Calculated properties

formula & space group & system & functional & result & measured \\
\hline
As1 P1 Pt1 & P2$_1$3 & - & r²SCAN & density 9.90 g/cm3; decomposition energy (negative if stable) 17 meV/atom; cohesive energy 4.65 eV per atom & - \\
Cu6 In1 O8 & Fm$\bar{3}$m & - & r²SCAN & largest local moment 0.54 μB; saturation magnetization 0.05 T; absolute DOS spin polarization at E$_F$ 4 %; energy of the lowest non-ferromagnetic order relative to the ferromagnetic state -44 meV per magnetic atom & - \\
LaSc3O5 & Cmcm & - & r²SCAN & average volume per atom 12 Å^3/atom & - \\
Na2CaP2O7 & P-1 & - & r²SCAN & B$_0$ 50 GPa & - \\
Y4TaN5 & I4 & - & r²SCAN & B$_0$ 167 GPa & - \\
Bi2 O4 Sr1 & C2/c & - & r2SCAN+U & density 7.00 g/cm3; decomposition energy (negative if stable) -23 meV/atom & Bi2 O4 Sr1 (C2/m): density = 7.392 g/cm³ (from XRD lattice parameters) \\
Ti2Hg4N & P-3m1 & - & r²SCAN & ΔE$_f$ -0.6 eV per atom & - \\
vanadium dioxyfluoride (VO$_2$F) & P3$_1$21 & - & r2SCAN+U & ΔE$_f$ -2.5 eV per atom & - \\
TiSn6O8 & F-43m & (331) surface & r2SCAN+rVV10 & surface formation energy 0.5 J/m^2 & - \\
Ac1 O4 Rb1 Si1 & Pnma & - & r²SCAN & density 6.33 g/cm3; decomposition energy (negative if stable) -53 meV/atom; cohesive energy 6.08 eV per atom & - \\
Ge2 Rh3 Sc1 & P$\bar{3}$m1 & - & r²SCAN & density 9.24 g/cm3; decomposition energy (negative if stable) 77 meV/atom; cohesive energy 5.45 eV per atom; density of states at the Fermi energy 0.55 per eV per atom & - \\
Al5 Cu12 In6 S24 Tl1 & P1 & - & r2SCANh & total magnetic moment per atom 0.0 Bohr magnetons per atom & - \\
F1 Ga1 O3 Zn2 & P4$_1$ & - & r²SCAN & density 5.83 g/cm3; decomposition energy (negative if stable) 38 meV/atom; cohesive energy 4.16 eV per atom & - \\
TiSi2-type titanium digermanide & - & compare: mixture & PBEsol against the same mixture relaxed again & energy above the competing phase assemblage at the GGA-PBEsol level -60 meV/atom & - \\
Ga1 Mg2 Na1 Te4(010) surface & Pc & - & r2SCAN+rVV10 & ionisation energy 5.4 eV & - \\
Al3 Ir1 Ta2 & R$\bar{3}$m & - & r²SCAN & ΔE$_f$ -0.6 eV per atom & - \\